First-principles data

| compound | case | theory | remark | result |
|---|---|---|---|---|
| the reaction CH3CH2CH* → CH3CH2C* + H* on Rh(211) | - | harmonic transition-state theory on RPBE//rev-vdW-DF2 | - | log₁₀ of the forward rate constant k_f (s⁻¹) at 200 °C 10.1; log₁₀ of the forward rate constant k_f (s⁻¹) at 300 °C 10.6; log₁₀ of the forward rate constant k_f (s⁻¹) at 400 °C 10.9; log10 k_b (s⁻¹ per site, unit coverages) at 300 °C 5.7 |
| Pt(CH3)(CO)(ads) → Pt(CH3)(ads) + CO(ads) on Pt(111) | - | harmonic transition-state theory on rev-vdW-DF2 | this method missed its lab check on barriers | log₁₀ of the forward rate constant k_f (s⁻¹) at 200 °C 9.3; log₁₀ of the forward rate constant k_f (s⁻¹) at 300 °C 9.9; log₁₀ of the forward rate constant k_f (s⁻¹) at 400 °C 10.4; log10 k_b (s⁻¹ per site, unit coverages) at 300 °C 9.8 |
| loss of one H atom from adsorbed CH3C(CH)CHC(CH2)CH3 to the Ru(10-15) surface, leaving CH3C(CH)CHC(CH)CH3* and H* | - | harmonic transition-state theory on optB88-vdW//rev-vdW-DF2 | the same calculation in rev-vdW-DF2 missed its lab check on barriers | log₁₀ of the forward rate constant k_f (s⁻¹) at 200 °C 9.7; log₁₀ of the forward rate constant k_f (s⁻¹) at 300 °C 10.2; log₁₀ of the forward rate constant k_f (s⁻¹) at 400 °C 10.6; log10 k_b (s⁻¹ per site, unit coverages) at 300 °C 6.5 |
| bond cleavage in Ta(NH)I2* yielding TaNI2* + H* on ε-TaN(10-11) terminated by N atoms | - | harmonic transition-state theory on r²SCAN+rVV10//rev-vdW-DF2 | the same calculation in rev-vdW-DF2 missed its lab check on barriers | log₁₀ of the forward rate constant k_f (s⁻¹) at 200 °C 2.7; log₁₀ of the forward rate constant k_f (s⁻¹) at 300 °C 4.5; log₁₀ of the forward rate constant k_f (s⁻¹) at 400 °C 5.8; log10 k_b (s⁻¹ per site, unit coverages) at 300 °C -2.1 |
| reaction star-C4* → CCC* + C* on Co/Si-terminated CoSi(100) | star-C4: three bare carbon atoms around a fourth | harmonic transition-state theory on optB88-vdW//rev-vdW-DF2 | the same calculation in rev-vdW-DF2 missed its lab check on barriers | log₁₀ of the forward rate constant k_f (s⁻¹) at 200 °C -1.3; log₁₀ of the forward rate constant k_f (s⁻¹) at 300 °C 1.3; log₁₀ of the forward rate constant k_f (s⁻¹) at 400 °C 3.2 |
| splitting of chemisorbed Si2H6 into adsorbed SiH3SiH2 and a hydrogen adatom on Si-terminated NbSi2(10-12) | - | harmonic transition-state theory on r²SCAN+rVV10//rev-vdW-DF2 | the same calculation in rev-vdW-DF2 missed its lab check on barriers; it probably has a faster way to split | log₁₀ of the forward rate constant k_f (s⁻¹) at 200 °C 13.0; log₁₀ of the forward rate constant k_f (s⁻¹) at 300 °C 13.1; log₁₀ of the forward rate constant k_f (s⁻¹) at 400 °C 13.1; log10 k_b (s⁻¹ per site, unit coverages) at 300 °C 3.5; base-10 logarithm of the reactive sticking coefficient at 300 °C 0.0 |
| HF* + O* → OH* + F* on an Si-terminated tetragonal-phase WSi2(112) slab | - | harmonic transition-state theory on RPBE//rev-vdW-DF2 | the surface itself rearranges; a lower minimum lies just before the saddle; the saddle is mainly another motion than the bond's breaking | log10 of the forward rate constant in s⁻¹ at 200 °C, per site at unit coverages 13.0; log10 of the forward rate constant in s⁻¹ at 300 °C, per site at unit coverages 12.7; log10 of the forward rate constant in s⁻¹ at 400 °C, per site at unit coverages 12.5 |
| formation of cyclo[C(CH2CH3)CH2CH2CH2CH]* and H* from cyclo[C(CH2CH3)CH2CH2CH2CH2]* on the Mo(110) facet | - | harmonic transition-state theory on RPBE//rev-vdW-DF2 | - | log₁₀ of the forward rate constant k_f (s⁻¹) at 200 °C 11.3; log₁₀ of the forward rate constant k_f (s⁻¹) at 300 °C 11.6; log₁₀ of the forward rate constant k_f (s⁻¹) at 400 °C 11.8; log10 k_b (s⁻¹ per site, unit coverages) at 300 °C 5.0 |
| formation of cyclo[CCCH2CH2CCCH2CH]* and H* from cyclo[CCCH2CH2CCCH2CH2]* on the Ir(211) facet | - | harmonic transition-state theory on optB88-vdW//rev-vdW-DF2 | the same calculation in rev-vdW-DF2 missed its lab check on barriers | log₁₀ of the forward rate constant k_f (s⁻¹) at 200 °C 7.1; log₁₀ of the forward rate constant k_f (s⁻¹) at 300 °C 8.1; log₁₀ of the forward rate constant k_f (s⁻¹) at 400 °C 8.9; log10 k_b (s⁻¹ per site, unit coverages) at 300 °C 3.6 |
| the reaction NH3* + F* → NH2* + HF* on Al-terminated Al3Ta(110) | - | harmonic transition-state theory on r²SCAN+rVV10//rev-vdW-DF2 | the same calculation in rev-vdW-DF2 missed its lab check on barriers; a lower minimum lies just before the saddle | log10 of the forward rate constant in s⁻¹ at 200 °C, per site at unit coverages -3.2; log10 of the forward rate constant in s⁻¹ at 300 °C, per site at unit coverages -0.5; log10 of the forward rate constant in s⁻¹ at 400 °C, per site at unit coverages 1.4 |
| Cl* + Si2H6* → HCl* + SiH3SiH2* on Si-terminated tetragonal MoSi2(112) | - | harmonic transition-state theory on optB88-vdW//rev-vdW-DF2 | the same calculation in rev-vdW-DF2 missed its lab check on barriers | log10 of the forward rate constant in s⁻¹ at 200 °C, per site at unit coverages -3.1; log10 of the forward rate constant in s⁻¹ at 300 °C, per site at unit coverages -0.5; log10 of the forward rate constant in s⁻¹ at 400 °C, per site at unit coverages 1.4; log10 k_b (s⁻¹ per site, unit coverages) at 300 °C 4.8 |
| reaction CoCp(CO)* → Co(Cp)* + CO* on Al/Co-terminated CoAl(110) | - | harmonic transition-state theory on optB88-vdW//rev-vdW-DF2 | the same calculation in rev-vdW-DF2 missed its lab check on barriers | log₁₀ of the forward rate constant k_f (s⁻¹) at 200 °C 11.5; log₁₀ of the forward rate constant k_f (s⁻¹) at 300 °C 11.8; log₁₀ of the forward rate constant k_f (s⁻¹) at 400 °C 12.1; log10 k_b (s⁻¹ per site, unit coverages) at 300 °C 7.3 |
| dissociation of adsorbed CH3CNCH into adsorbed CH3CNC and an adsorbed H atom on Ni-terminated δ-Ni2Si(100) (axes b < a < c) | - | harmonic transition-state theory on optB88-vdW//rev-vdW-DF2 | the same calculation in rev-vdW-DF2 missed its lab check on barriers | log₁₀ of the forward rate constant k_f (s⁻¹) at 200 °C 6.4; log₁₀ of the forward rate constant k_f (s⁻¹) at 300 °C 7.5; log₁₀ of the forward rate constant k_f (s⁻¹) at 400 °C 8.3; log10 k_b (s⁻¹ per site, unit coverages) at 300 °C 10.4 |
| the reaction (Cp)* → cyclo[CCHCHCHCH]* + H* on Si-terminated MnP-type RhSi(011) (axes b < a < c) | - | harmonic transition-state theory on optB88-vdW//rev-vdW-DF2 | the same calculation in rev-vdW-DF2 missed its lab check on barriers; the barrier may be too low, as DFT didn't follow the whole path | log₁₀ of the forward rate constant k_f (s⁻¹) at 200 °C 0.6; log₁₀ of the forward rate constant k_f (s⁻¹) at 300 °C 2.8; log₁₀ of the forward rate constant k_f (s⁻¹) at 400 °C 4.3; log10 k_b (s⁻¹ per site, unit coverages) at 300 °C 4.8 |
| loss of one H atom from adsorbed AlHCl to the Co(0001) surface, leaving AlCl* and H* | - | harmonic transition-state theory on r²SCAN+rVV10//rev-vdW-DF2 | the same calculation in rev-vdW-DF2 missed its lab check on barriers; the saddle is mainly another motion than the bond's breaking | log₁₀ of the forward rate constant k_f (s⁻¹) at 200 °C 10.5; log₁₀ of the forward rate constant k_f (s⁻¹) at 300 °C 10.8; log₁₀ of the forward rate constant k_f (s⁻¹) at 400 °C 11.1; log10 k_b (s⁻¹ per site, unit coverages) at 300 °C 3.5 |
| elementary step TiI4* → TiI3* + I* on the Si termination of C54-TiSi2(111) at 8.8 nm⁻² Si precoverage | A = 1.36 nm² | harmonic transition-state theory on RPBE//rev-vdW-DF2 | may be too fast, as any rise to the separated fragments isn't counted; the reactant is unbound in this method, so this means little | log₁₀ of the forward rate constant k_f (s⁻¹) at 200 °C 9.2; log₁₀ of the forward rate constant k_f (s⁻¹) at 300 °C 9.7; log₁₀ of the forward rate constant k_f (s⁻¹) at 400 °C 10.1 |